gaseous WO(NH2), name: amidooxotungsten by ωB97M-V//ωB97X-D3(BJ) (remark: not checked against measurements; a ground state's spin is unsure) => IE_ad 7.70 eV, electron affinity (adiabatic) 1.34 eV, anion VDE 1.41 eV
rearranged form of bare monoclinic HfO2(001), recoil ejection of O from the surface, O recoil perpendicular to and away from the surface, outermost site, 2 O–Hf surface bonds, cell area 1.06 nm², 0 K by HSE06 on r²SCAN geometries (remark: not checked against measurements) => frozen-geometry removal energy E_rem of neutral O 9.38 eV
GaP, phosphorus vacancy (V(P)), charge +2, spin 1/2, about C3v symmetry, nucleus: Ga with 4 P at 2.35 to 2.40 Å, 6.84 Å from the atom with the most spin, mean of 3 alike by DFT-HSE06 (remark: this charge is never the stable one) => site spin magnetisation (Voronoi-cell integration) 0.004 electrons, site-projected net spin of s character (PAW sphere) 0.001 electrons, site-projected net spin of p character (PAW sphere) 0.002 electrons, integrated d spin density inside the atomic PAW sphere 0.001 electrons
Hf_Zr at the 180° domain wall on (110) in polar orthorhombic Hf0.5Zr0.5O2 (space group Pca2_1), with the tetragonal pattern reversed and the polar layers in register, cations ordered in planes that alternate along c, charge 0, defect at (0.5, 0, 0.5) of the non-polar parent's cell, one defect per 74 Å² of wall, wall moving with oxygen crossing the cation plane by r²SCAN+rVV10 (remark: not checked against measurements; depends on the cell's width) => easier-direction activation barrier for a domain-wall step across the defect 0.213 eV, energy barrier for the domain wall to step through the defect in the harder direction 0.248 eV, overall energy barrier for the domain wall to pass the defect, easier direction 0.263 eV, overall energy barrier for the domain wall to pass the defect, harder direction 0.270 eV, activation energy for motion of an equal area of pristine domain wall 0.245 eV
interstitial Ge solute atom in organically modified silicate glass (SiCOH) with two methyl groups to every three Si, charge state +2, EF at midgap, averaged over the lowest-energy site of each cell by HSE06 on r²SCAN geometries (remark: not checked against measurements; the glass is a bond-switching model) => E_sol (ref. free Ge atom) 0.54 eV
C2H4 adsorbed on the clean AlN(10-10) surface, not dissociated, surface concentration 1.08E14 cm-2 by r²SCAN+rVV10 => surface distortion energy 0.73 eV, deformation energy of the adsorbate 2.43 eV, adsorbate-surface interaction energy E_int at the adsorbed geometry -4.86 eV, nonlocal dispersion contribution to the adsorption energy -0.21 eV, ΔE_ZPE on adsorption 0.10 eV, top harmonic vibrational wavenumber of the adsorbate 3082 cm^-1
a-SiO2 (4.1 OH/nm²), reaction O-[C3H9Si]* + Si2Cl6 → O-Si(SiCl3)Cl2* + [C3H9Si]Cl at a full inhibitor layer of (dimethylamino)trimethylsilane (bound by SiMe3(NMe2) + H* → SiC3H9* + C2H7N; 2.8 per nm²), 1.45 nm² periodic slab, gas held at 10 Pa by transition-state theory on rev-vdW-DF2//r²SCAN+rVV10 (remark: not checked against measurements; an unconfirmed saddle; one patch of a glass that a learned potential made; the slab has a lower form; with estimated vibrations) => base-10 logarithm of the per-site net rate in s⁻¹ at 250 °C, assuming no competing reactions -18.7, base-10 logarithm of the per-site net rate in s⁻¹ at 400 °C, assuming no competing reactions -14.9, base-10 logarithm of the per-site net rate in s⁻¹ at 550 °C, assuming no competing reactions -12.4
gaseous i-C4H10, name: isobutane by ωB97X-D3(BJ) => sum of Hirshfeld atomic charges within each CH3 group 0.00 e, net Hirshfeld charge on the CH fragment 0.00 e
hydroxylated monoclinic ZrO2(-111) facet bearing 4.5 bridging OH groups per square nanometer, reaction O-H* + Ru(tmm)(CO)3 → O-Ru(CO)3(tmm·H)* (Ru(tmm)(CO)3 = tricarbonyl(trimethylenemethane)ruthenium), 1.33 nm² supercell by ωB97M-V//r²SCAN+rVV10 (remark: not checked against measurements) => ΔE, separated reactants → adsorbed products -0.47 eV
reaction Ir(EtCp)(chd)* → Ir(EtCp)* + chd* on Ir(111) precovered with 1.2 (EtCp) per nm², 1.61 nm² cell, chd: 1,3-cyclohexadiene by rev-vdW-DF2 (remark: this method missed its lab check on clean surfaces' barriers) => activation energy from the adsorbed reactant 2.65 eV, ETS − E(gas-phase reactant) 1.65 eV
GaN, palladium replacing gallium (Pd(Ga)), N↑ − N↓ equivalent to 3 μB at q = 0 and 2 μB at q = -1 by DFT-r2SCAN (remark: from an extrapolated curve; such barriers missed their lab check, and real ones can be far lower) => classical electron trapping barrier from configuration-coordinate potential energy curves, defect charge 0 before capture 0.04 eV
oxidative attack of H2O2 on the Si–Si bond of Si(SiH3)(OH)2–SiH3 (a cluster representing silicon) in water, explicit solvation by 3 extra waters, 1 molar etchant, oxidation in more than one elementary step by ωB97M-V/C-PCM//B3LYP-D4 (remark: this method missed its lab check; in ωB97M-V/SMD it lies below a neighboring minimum, so is no barrier from that side) => first transition-state free energy with respect to infinitely separated reactants (silicon–oxygen bond formation and hydrogen transfer, 25 °C) 70.9 kJ mol⁻¹
amorphous phase of In-Ga-Zn-O with 5:1:6 cation stoichiometry, In atom (bonded to 6 O; to 5 O without the defect; 3.69 Å from the defect) at an O vacancy holding one H (charge -1; as H on metal; the missing O was bonded to 1 In, 1 Ga and 1 Zn; nearest metals In at 1.7 Å, In at 2.0 Å, In at 2.3 Å, Zn at 2.3 Å and Zn at 3.7 Å) by LAK on r²SCAN geometries (remark: such values missed their lab check, which had only other elements; a learned potential made the glass; the structure isn't a minimum in HSE06; metals trap two of the electrons, and in HSE06 such forms are almost never as stable as charge +1) => ¹¹⁵In nuclear quadrupole coupling constant (C_Q) -141 MHz
bare ruthenium(0001), reaction Hf(NMe2)4 → C8H23HfN4* + H* (by C-H scission; Hf(NMe2)4 = tetrakis(dimethylamido)hafnium) at a full inhibitor layer of methanesulfonic acid (bound by MeSO3H → CH3SO3* + ½ H2; 5.7 per nm²), 1.57 nm² supercell by rev-vdW-DF2//r²SCAN+rVV10 (remark: not checked against measurements; a product has no bond to the surface, and might desorb; includes a rearrangement of the surface; the inhibitors move aside, over an unknown barrier) => ΔE, separated reactants → adsorbed products -1.56 eV
otherwise H-terminated Si(001)-2×1, band of the bend of H bonded to two Si (the lower in wavenumber of 2 such; one mode per cell) at the reacting site after the step Cl* + H* → HCl(g) (with both atoms from the first of two neighbouring top atoms that aren't dimerised (SiH-Cl and SiH-H); each site atom also has an outer H), cell area 2.4 nm² by r²SCAN+rVV10 (remark: the product may have lower forms) => harmonic wavenumber 576 cm^-1, harmonic frequency ω of the deuterated analog (D for H) 408 cm^-1
amorphous In-Ga-Zn oxide (In:Ga:Zn = 1:3:2), Zn atom (bonded to 4 O; 3.76 Å from the defect) at an O vacancy (charge +2; the missing O was bonded to 1 Ga and 2 Zn; nearest metals Zn at 2.4 Å, Zn at 2.6 Å, Ga at 2.8 Å, Ga at 3.4 Å and Ga at 3.4 Å) by DFT-r2SCAN (remark: not checked against measurements; a learned potential made the glass; without the cell's charged background, about 0.2 eV higher per unit of positive charge; with the core hole its sign may differ) => Zn 1s binding energy shift without final-state effects, relative to the Zn average in the defect-free film 0.10 eV, initial-state zinc 1s core-electron binding energy minus that of the same atom without the defect -0.06 eV
gas-phase dissociative ionization e⁻ + Zr(CH2SiMe3)Cl3 → ZrCl3 + CH2SiMe3⁺ (rearranged) + 2 e⁻ by PBE0-D3(BJ)//ωB97X-D3(BJ) (remark: not checked against measurements) => thermodynamic threshold energy at 0 K 9.52 eV
the gas-phase dissociation SiF2ClBr → SiF2Br + Cl by B2GP-PLYP-D3(BJ)//ωB97X-D3(BJ) (remark: not checked against measurements) => D_0 4.77 eV
the gas-phase reaction TeH(NiPr2) → TeH + NiPr2 by a collision-limit estimate on r²SCAN-D4//PBE0-D3(BJ) (remark: not checked against measurements; spin-orbit coupling is treated only roughly) => log10 k∞ (s⁻¹), upper bound, 200 °C 3.3, log10 k∞ (s⁻¹), upper bound, 300 °C 5.9, log10 k∞ (s⁻¹), upper bound, 400 °C 7.7
gaseous Rh(EtCp)(CO)2, name: dicarbonyl(ethylcyclopentadienyl)rhodium by ωB97M-V//ωB97X-D3(BJ) => ΔE_relax (cation, neutral geometry → cation geometry) -0.37 eV
polar orthorhombic (Pca21) HfO2 with Si on 6.25% of the cation sites and uncompensated vacancies on 1.56% of the O sites, stress-free, one quasi-random Hf30Si2O63 cell by DFT (LDA) (remark: not checked against measurements) => Hill-averaged bulk modulus 222 GPa, G_VRH 103 GPa
cubic Co (Fm-3m, No. 225), isolated 0.8 nm thick (111) slab, at 300 K, for charge transport in the [1-21] direction in a slab of 4 atomic planes by RPBE on rescaled PBEsol geometries (remark: not checked against measurements; a lower magnetic state may have been missed) => ballistic conductance per unit width 11.7 G₀/nm, ballistic conductance per unit cross-sectional area 1.10 ×10¹⁵ S/m², area-normalized ballistic conductance relative to bulk 0.692, conductivity normalised by its bulk value at the same constant τ 0.878, percentage of ballistic conductance carried by majority-spin electrons 45 %
gas-phase dissociative electron attachment e⁻ + Si(allyl)Cl3 → SiCl3 + allyl⁻ by PBE0-D3(BJ)//ωB97X-D3(BJ) (remark: not checked against measurements) => thermodynamic threshold energy at 0 K 2.71 eV
amorphous phase of In-Ga-Zn-O with 2:1:1 cation stoichiometry, O atom (neighbours In at 2.07 Å (which has 6 O), In at 2.11 Å (5 O), In at 2.12 Å (5 O)), pristine, quenched model 4, 1 eV broadening, energies calibrated against the measured ZnO peak by LAK with a full core hole on r²SCAN geometries (remark: such values missed their lab check; a learned potential made the glass) => O K-edge absorption threshold (taken at a cross-section of 0.25 Mb) 531.20 eV, normalized first moment of the O K-edge XAS spectrum over 528–548 eV 538.33 eV, E_peak (O K-edge XAS, peak 1 of 4) 534.4 eV, photon energy of O K-edge absorption peak 2 of 4 537.6 eV, O K-edge XANES peak position (peak 3 of 4) 539.7 eV, photon energy of the 4th of 4 absorption maxima at the oxygen K edge 544.5 eV
monoclinic (P21/c) Hf0.5Zr0.5O2 with Al on 12.5% of the cation sites, Ce on 6.25% of the cation sites and compensating vacancies on 3.12% of the O sites, stress-free, one quasi-random Hf13Zr13Al4Ce2O62 cell by r²SCAN+rVV10 (remark: not checked against measurements) => calculated band gap Eg (counting any defect levels) 2.07 eV
an O vacancy near the interface of SiO2 on 4H-SiC(11-20), 4.7 Å into the amorphous SiO2 from interface 2, at a site bonded to 2 Si, Fermi level at the VBM of 4H-SiC, against O2 molecules by HISS (remark: one site in one model; not checked against measurements) => defect formation energy in charge state +1 5.27 eV, defect formation energy in charge state 0 5.76 eV
wurtzite CoO(0001) with 5.7 bridging OH per nm² (a model of native cobalt oxide), reaction HfCl4 → HfCl3* + Cl* at a full inhibitor layer of acetylacetone (enol) (bound by Hacac + OH* → C5H7O2* + H2O; 2.8 per nm²), 1.40 nm² supercell by rev-vdW-DF2//r²SCAN+rVV10 (remark: not checked against measurements; an unconfirmed saddle; this method nearly closes the oxide's gap) => ETS relative to the separated reactants -2.21 eV, shift of the transition-state energy by the inhibitor, inhibited less uninhibited surface, each at its best site 0.14 eV
GaAs (F-43m), Sn on As's site at the antiphase boundary on (110), after sliding sideways from the ideal structure, charge -1 by r²SCAN (VASP) => Bader charge on Sn at the site closest to the fault plane 0.1 e, distance from Sn on the site closest to the fault plane to its nearest Ga neighbor 2.551 Å, Sn off-site displacement (site nearest the fault plane) 0.02 Å, Bader charge of Sn far from the fault -0.1 e, shortest Sn–Ga bond length far from the fault 2.529 Å, off-site shift Δr(Sn) at a site remote from the fault 0.00 Å
N occupying the oxygen site in amorphous 3:2:1 In-Ga-Zn oxide by HSE06 (relaxed in HSE06) (remark: a learned potential made the glass; not checked against measurements, and a related check on crystals missed) => σ(ΔE_rxn) over sites for filling V_O from ½N2 (q = 0 → -1, EF = EC) 0.49 eV, σ(ΔE_rxn) over sites for filling V_O from ½N2 (q = +2 → -1, EF = EC) 0.66 eV
step Al(CH3CH(CH2)CH3)(CH2CHCH2)* → Al(CH2CHCH2)* + CH3CH(CH2)CH3* on the Al/Ni-terminated NiAl(110) surface by rev-vdW-DF2 (remark: this method puts whole depositions too far uphill) => ΔEr (each adsorbed species calculated separately) 0.57 eV
gas-phase dissociation Zr(NEtMe)4⁺ → Zr(NEtMe)3⁺ (rearranged) + NEtMe by ωB97M-V//ωB97X-D3(BJ) (remark: not checked against measurements) => E_diss at 0 K 1.90 eV
Rh thermal ALD process [RhCl(PF3)2]2/N2O on Rh(111), doses: 10 Pa for 2 s then 100 Pa for 10 s, with 5 s purges by a mean-field microkinetic model on RPBE//rev-vdW-DF2 (worse than guessing on published processes) (remark: this model missed its lab check; unlimited, CVD-like growth from an endless supply of gas; not yet steady) => net growth per cycle (GPC) of Rh at 300 °C 0.54 atoms/nm²